Simulation summary

Crystal; System; Theory; Remark; Reaction energy per molecule (from the uncoated surface and the gas, negative if favourable) [eV]; Work function of the uncoated surface [eV]
bare Cu(111) substrate; ordered monolayer of the carboxylic acid C12H25NO2 (R-COOH → RCOO* + ½ H2, R = 11-aminoundecyl), coverage 4.55 molecules nm⁻², 1 per surface cell; BEEF-vdW on rev-vdW-DF2 geometries; not checked against measurements; -1.22; 4.98